r²SCAN on HSE06 geometries run on GaN, cobalt on the gallium site (Co_Ga), charge 0, spin 2, about Cs symmetry, nucleus: Ga with 4 N at 1.94 to 1.96 Å, 3.18 Å from the atom with the most spin, mean of 2 alike (remark: the isotropic part lacks core polarization; in a test radical the isotropic part was over 25% off the all-electron value) finished: ⁶⁹Ga isotropic hyperfine coupling = -1.80 MHz, axial hyperfine coupling constant b of ⁶⁹Ga (with A∥ = a + 2b) = 1.02 MHz